Simulation summary

| compound | space group | case | functional | substitution energy [eV] |
|---|---|---|---|---|
| Li₂BeSiTe₄ | I4̄, No. 82 | point defect B_Be, 1 out of 4 | DFT (PBEsol) | 2.7 |